{"formula": "threefold-coordinated Si atom (O_3≡Si•) near the interface of SiO2 on polar 4H-SiC faces", "case": "4.6 Å into the amorphous SiO2 from interface 1, the Si face, (0001), of 4H-SiC against SiO2, total charge +1, reaction: Si-H → bare Si + H on a nearby anion", "xc": "hybrid DFT (HSE06)", "remark": "one path at one site in one model; this method missed its lab check", "energy of the transition state relative to the neutral passivated site alone and a hole at the valence edge of 4H-SiC [eV]": 2.54}